{"compound": "sinoite (disilicon dinitride oxide)", "system": "S in an interstitial position (Sᵢ), in the lowest-energy configuration along its migration path", "method": "HSE06", "remark": "a rival form or path lies close; not checked against measurements", "relaxation volume ΔV_rel of the 0 charge state [Å3]": 5.7}
{"compound": "an extra Ga atom in amorphous Ti35Al15N50", "system": "relaxed from the largest voids, mean over sites", "method": "PBEsol on r2SCAN geometries", "remark": "the same calculation in r2SCAN missed its lab check; a learned potential made the glass; single hops understate the barrier to diffusion", "activation energy of the lowest-barrier elementary jump [eV]": 1.06, "transition-state solution energy for the easiest hop, relative to bulk gallium [eV]": 2.19}